First-principles data

With DFT (PBEsol), we obtain for LiTlTiF₆ [P312] (+1.5% isotropic strain within the (0001) plane) a strain-induced change in total energy of 0.666 meV atom⁻¹ and an average in-plane stress (tensile positive) of 0.801 GPa.